Simulation summary

HSE06 run on interstitial O in amorphous InGaZnO4, at a site where it rests at charge 0 as a peroxide ion, with O bonded to Ga at 1.91 Å, In at 2.63 Å, and O bonded to In at 2.17 Å, In at 2.24 Å (remark: a learned potential made the glass; not checked against measurements, and a related check on crystals missed; a single hole may be bound too weakly; one site in one model; includes a lasting rearrangement of the glass; a lower form of another sort isn't counted) finished: E_c − ε(0/1-) = 0.45 eV, E_c − ε(1-/2-) = 1.63 eV, ε(0/1-) − E_v = 1.96 eV, ε(1-/2-) − E_v = 0.77 eV